First-principles data

Formula; Space group; System; Method; Remark; Result
rutile GeO2; P42/mnm; Ga on Ge's site next to Ga on Ge's site, in its lowest form at each charge; HSEsol; not checked against measurements; "(0/−) CTL above the VBM 0.19 eV; pressure derivative of the (0/-1) level position above the valence-band maximum -4 meV/GPa; pressure derivative of the (0/-1) level depth below the conduction-band minimum 56 meV/GPa"
monoclinic ZrO2; No. 14; Pt diffusing interstitially, path: the lowest for long-range travel along one line, charge +2; PBEsol; "a rival form or path lies close; not checked against measurements"; "ΔVm (> 0 if the migration barrier rises under compression) 5.3 Å3; dE_m/dε for in-plane biaxial strain, (001) plane (ε > 0 in tension) -17 meV/%; slope of the hopping barrier versus tensile strain for uniaxial loading along [100] 110 meV/%"
amorphous In-Ga oxide (In:Ga = 2:1); -; O atom (bonded to 1 In and 2 Ga at 1.85 to 2.09 Å), defect-free, quenched sample 3; LAK on r2SCAN geometries; "such values missed their lab check; a learned potential made the glass"; ¹⁷O QCC (C_Q) 5.63 MHz
sapphire (Al2O3); -; Zr_{Al}-C_{O} pair, charge +1, atom: C with 1 O at 1.71 Å, 3 Al at 1.97 to 2.03 Å and 1 Zr at 2.16 Å, part of the defect; HSE06 ΔSCF on r2SCAN geometries; such values missed their lab check; C 1s core-level binding energy shift relative to substitutional C on the Al site in charge state +1 -8.63 eV